First-principles data

Formula & Case & Functional & Remark & ΔE vs. AbbA BccB stacking [meV per unit cell] & d$_{int}$ (distance between the layers' facing atomic planes) [angstrom] \\
\hline
2L InSe (parallel, AbbA BccB → AbbA CaaC midpoint) & under -4% biaxial strain, stacking listed bottom to top, anions in uppercase & r²SCAN+rVV10 & not checked against measurements & 14.43 & 3.305 \\